Formula & Space group & System & Theory & Result \\
\hline
LaSH & P4/nmm & - & SevenNet-0 (machine-learned potential) & bulk modulus 82 GPa \\
Au$_{3}$Ag$_{3}$In$_{2}$Sn & P3m1 & - & GGA-PBE & volume 23.3 Å³/atom \\
ScGaO$_{3}$ & R$\bar{3}$ & - & HSE & calculated smallest direct gap 6.466 eV \\
TiW & Cmmm & ε = +3% along [010], all other strain components zero & PET-MAD-S 1.6 (machine-learned potential) & lowest optical phonon at the zone centre (negative if imaginary) 149.4 cm⁻¹ \\